Formula, Space group, Case, Theory, Remark, Result
3C-SiC (F-43m) with Sb on 0.926% of the Si sites (4.5×10²⁰ cm⁻³), -, "periodic array of neutral dopants, at the undoped r2SCAN lattice, no spin-orbit coupling", DFT-r2SCAN, not checked against measurements, number of free electrons per dopant 1
InGaZnO4 (IGZO), P2/m, "complex of substitutional Al on the Ga site and an O vacancy, cation-ordered structure, O site coordinated by 1 Ga + 3 In, average distance 2.15 Å, total magnetic moment 1 μB for q = +1 and 0 μB for q = 0, metastable configuration for q = 0", HISS, "one charge is never the lowest (negative U); the pair isn't bound at some charges; such barriers missed their lab check, and real ones can be far lower", classical capture barrier from the configuration-coordinate curves (electron capture at charge +1) 0.05 eV; Marcus capture barrier (electron capture at charge +1) 0.06 eV; classical capture barrier from the configuration-coordinate curves (hole capture at charge 0) 1.32 eV; Marcus capture barrier (hole capture at charge 0) 1.54 eV
polar orthorhombic (Pca21) ZrO2 with Gd on 6.25% of the cation sites and compensating vacancies on 1.56% of the O sites, -, "(001) film at 0% biaxial strain, one quasi-random Zr30Gd2O63 cell, single domain, axis 1 the long one and 3 along the polarization as counted from fluorite", r2SCAN+rVV10, not checked against measurements, elastic constant C11 353 GPa; elastic constant C22 378 GPa; elastic constant C33 382 GPa; elastic constant C23 132 GPa; elastic constant C13 117 GPa; elastic constant C12 147 GPa
bare Mo(110) versus amorphous SiO2 with 4.1 OH per nm², -, "initial uptake of tricarbonyl(trimethylenemethane)ruthenium after the inhibitor ethanol (100 Pa; a layer with a one-molecule gap in each cell wherever it stays), precursor at 10 Pa", transition-state theory on optB88-vdW//r2SCAN+rVV10 (no better than guessing on published processes), "r2SCAN+rVV10 missed its lab check on sticking probabilities; first steps on ideal surfaces, not a film's selectivity; one patch of a glass that a learned potential made; the limits are for a further step that takes 1 s or no time; the reference surface relaxed to a lower form; the slab has a lower form; this approach missed its lab check on selectivity; uptake on Mo(110) is rough", lower limit of log10 of the uptake rate on Mo(110) over that on SiO2 (250 °C) -6.4; lower limit of log10 of the uptake rate on Mo(110) over that on SiO2 (350 °C) -5.3; upper limit of log10 of the uptake rate on Mo(110) over that on SiO2 (250 °C) -4.2; upper limit of log10 of the uptake rate on Mo(110) over that on SiO2 (350 °C) -1.4
the product complex of the gas-phase protolysis Pt(CH2CHCH2)2 + CH3OH → Pt(CH2CHCH2)(CH3O) + CH3CHCH2, -, singlet, ωB97X-D3(BJ), -, entropy at 298 K and 1 bar relative to the separated reactants -149.3 J/(mol K); total Hirshfeld charge on the first reactant's atoms 0.30 e
"Si(111) with a full layer of H, one on each top Si atom", -, "etch step (*Si)2SiF2 + HF(g) → (*Si)SiF3 + *SiH (HF breaking the Si-Si back bond; once the site has reacted with 1 HF), 1.15 nm² surface cell", r2SCAN+rVV10, -, zero-point correction to the activation barrier (from the adsorbed state) -0.12 eV; zero-point correction to the transition-state energy (relative to the separated reactants) -0.06 eV; zero-point correction to the adsorption energy before reaction 0.06 eV; zero-point correction to the reaction energy (from the separated reactants to the product) 0.04 eV
(0001) surface of ruthenium carrying 1.0 O per nm² on the terrace, -, "etch step *RuO3 + *O → RuO4(g) (the Ru is an adatom, and takes O from the terrace), 1.01 nm² surface cell", transition-state theory on RPBE//r2SCAN+rVV10, not checked against measurements; a higher saddle may lie on the way; the products lie above the transition state; the saddle may be that of another motion, log10 of the rate constant of crossing the barrier in s⁻¹ (25 °C) -2.4; log10 of the rate constant of crossing the barrier in s⁻¹ (250 °C) 4.3; log10 of the rate constant of crossing the barrier in s⁻¹ (600 °C) 7.9
amorphous In-Zn oxide (In:Zn = 1:1), -, "O atom (bonded to 2 In and 2 Zn; 2.79 Å from the defect) at interstitial H (charge -1; as H on metal; nearest metals Zn at 1.6 Å, Zn at 1.8 Å, In at 2.6 Å, In at 2.8 Å and Zn at 3.2 Å)", HSE06 on r2SCAN geometries, such values missed their lab check; a learned potential made the glass; usually not the lowest form at this charge; includes a lasting rearrangement of the glass, quadrupole coupling C_Q of ¹⁷O 2.90 MHz
(0001) face of α-quartz (SiO2) carrying 9.7 geminal silanol groups per square nanometre, -, "ordered monolayer of the silanetriol C12H12O3Si (O-H* + R-Si(OH)3 → O-Si(OH)2R* + H2O, R = biphenyl-4-yl), molecular coverage 3.25 nm⁻², 2 per periodic cell", r2SCAN+rVV10 on rev-vdW-DF2 geometries, not checked against measurements; the silanes aren't cross-linked, "reaction energy per molecule (from the uncoated surface and the gas, negative if favourable) -1.11 eV"
the first transition state in the aqueous cleavage of the Ga-P bond of Ga(OH)2(H2O)-PH2 (a cluster model of GaP) by water (helped by NH3), -, "3 further explicit waters, etchant at 1 mol/L, hydrolysis; at this point: H transfer", B3LYP-D4/C-PCM, -, Ga-P distance (bond to the leaving group) 2.377 Å; magnitude of the imaginary frequency 548 cm-1
transition state of the gas-phase oxygen transfer PtCl2(CO) + N2O → PtOCl2(CO) + N2, -, "triplet channel, reaction step 2 of 2", ωB97X-D3(BJ), -, N-O distance (bond that the reaction breaks) 1.45 Å; N-O Mayer bond order (bond that the reaction breaks) 0.85; Pt-O distance (bond that the reaction forms) 1.97 Å; Pt-O Mayer bond order (bond that the reaction forms) 0.68
CF2CFCF2⁺ formation from gas-phase C3F6 (e⁻ + C3F6 → CF2CFCF2⁺ + F + 2e⁻), -, parent molecule: hexafluoropropene, r2SCAN-D4//ωB97X-D3(BJ), -, thermochemical threshold energy at 0 K 12.59 eV
beta-gallium(III) oxide, -, "N in an interstitial position, charge +3, atom: Ga with 5 O at 1.89 to 2.04 Å, 4.1 Å from the defect", PBEsol ΔSCF on r2SCAN geometries, "such values missed their lab check, which had only other elements; metastable, as the same atoms form a lower defect", core-level Ga 2p binding-energy shift (relative to the same site in the perfect crystal) 1.27 eV; core-level Ga 2p binding-energy shift (relative to the mean over Ga's sites in the perfect crystal) 1.20 eV
gas-phase dissociative electron attachment e⁻ + SiH3(CH2Ph) → SiH2(CH2Ph)⁻ + H, -, -, B2GP-PLYP-D3(BJ)//ωB97X-D3(BJ), not checked against measurements, thermochemical threshold energy at 0 K 2.46 eV
"C adatom on bcc Mo(110), one per surface cell", -, in-plane cell area 112 Å², DFT-r2SCAN, not checked against measurements, fraction of reflected electrons that keep their in-plane wavevector 0.71; fraction of electrons reflected into another band 0.22
amorphous In-Zn oxide (In:Zn = 1:3), -, "Zn atom (bonded to 4 O; 3.59 Å from the defect) at an O vacancy (charge +2; the missing O was bonded to 2 In and 1 Zn; nearest metals In at 2.3 Å, Zn at 2.3 Å, In at 2.7 Å, Zn at 2.8 Å and Zn at 2.9 Å)", LAK on r2SCAN geometries, such values missed their lab check; a learned potential made the glass, quadrupole coupling C_Q of ⁶⁷Zn -15.1 MHz